Task: estimate the LC-ωPBE-D3(BJ)/SMD//B3LYP-D4 result for Si–N bond cleavage in Si(NH2)(OH)2-NHSiH3 (a silicon nitride cluster model) by HF2⁻ with NH4⁺ in aqueous solution (3 further explicit waters, etchant at 1 mol/L, its parts already together, associative path) (remark: this method missed its lab check).
Answer: G_rel of the reactant complex (RC) at 25 °C, with the infinitely separated reactants set to zero -4.4 kJ/mol, Gibbs free energy of the first transition state (Si-F bond formation) relative to the separated reactants at 25 °C 21.6 kJ/mol, ΔG for forming the first intermediate, an adduct, from the separate reactants at 25 °C -26.9 kJ/mol, free energy of the hydrogen-transfer transition state TS2 with respect to the isolated reactants at 25 °C 18.7 kJ/mol, Gibbs free energy of the second intermediate (adduct) relative to the separated reactants at 25 °C -5.0 kJ/mol and TS3 free energy referenced to the free reactants (H transfer, 25 °C) 5.6 kJ/mol

Task: estimate the DFT (PBEsol) result for RuO2 (P42/mnm) (rutile-type structure, in shear on (001) along [010], other stresses relaxed) (remark: not checked against measurements).
Answer: shear strain (engineering) at peak stress 31.5 %

Q: What does DFT (PBEsol) give for In diffusion along the Σ11 (113)[1-10] symmetric tilt grain boundary in fcc Cu (remark: the same calculation in r2SCAN missed its lab check)?
A: The segregation energy from the Cu lattice interior, most stable bulk site as reference (negative = stable segregation) is -0.39 eV.

Task: estimate the r²SCAN molecular dynamics result for the recoil ejection of W from the surface of bare WC(0001), ending in W (kick along the outward normal to the W atom, which has 3 W-C bonds to the surface and is outermost, 0.88 nm² cell at 0 K, one trajectory after a recoil of 13.21 eV).
Answer: displacement of W along the outward surface normal after 173.84 fs 3.52 angstrom, displacement of W along the outward surface normal after 231.03 fs 4.02 angstrom and displacement of W along the outward surface normal after 303.81 fs 4.52 angstrom

Task: estimate the DD-r²SCAN result for O on C's site next to a vacancy of C in 4H-SiC (P63mc) (on the hexagonal site of C and the quasi-cubic site of C, net spin 0 μB at charge 0 and 1 μB at charge -1, in a metastable form at charge 0).
Answer: trap level E_t − E_v (0/-) 3.09 eV and trap depth E_c − E_t (0/-) 0.41 eV

Q: What does HSE06 on r²SCAN geometries give for cubic ZnS (F-43m) with Cl on 6.25% of the S sites (1.6×10²¹ cm⁻³) (periodic array of neutral dopants, at the undoped r2SCAN lattice, no spin-orbit coupling) (remark: this method missed its lab check)?
A: The theoretical band gap change of the undoped host at the same electron concentration in a jellium background is -0.174 eV.

Q: What does RPBE on r²SCAN geometries give for vacancy-mediated migration of Ag in NbSi2 (P6222) (on Si's site, paired with a vacancy of Si) (remark: not checked against measurements; activation energies built on it missed their lab check)?
A: The migration energy along [001] is 0.89 eV, the upper-bound activation energy for migration in three dimensions is 1.12 eV and the E_saddle,max (solute hops) − E_min (solute–vacancy pair) is 0.47 eV.

Q: What does RPBE//rev-vdW-DF2 give for Rh(acac)(CO)2 adsorbed on Rh(111) precovered with 7.6 CO per nm² (1.57 nm² cell, acac: acetylacetonate) (remark: the same calculation in rev-vdW-DF2 missed its lab check on clean surfaces)?
A: The adsorbate binding energy (negative = attractive) is 0.20 eV and the adsorption energy penalty vs. the clean surface (positive = weaker binding) is 0.87 eV.